We ran vdW-DF-cx on SnGe2SiO8 (space group Cmm2) (+2% biaxial strain in the (001) plane, other dimensions held) and found that its theoretical bandgap energy is 0.83 eV.
We ran Stillinger-Weber (force field) on tetragonal Cd7S5Se2 (space group #119) and found that its V/N is 25.6 Å^3/atom.